| Compound | Symmetry | Theory | Largest atom-resolved magnetic moment [μ_B] | Saturation magnetic polarisation Js [T] | Ferromagnetic stabilization energy relative to the lowest competing magnetic order [meV per magnetic atom] |
|---|---|---|---|---|---|
| NpO3 | I4/mcm | r2SCAN meta-GGA | 1.07 | 0.00 | -35 |